{"compound": "InGaZnO4 (amorphous)", "system": "Ga atom (bonded to 4 O at 1.83 to 1.94 Å), defect-free quenched configuration #5", "method": "HSE06 on r²SCAN geometries", "remark": "such values missed their lab check; a learned potential made the glass", "C_Q(⁷¹Ga) [MHz]": 19.9}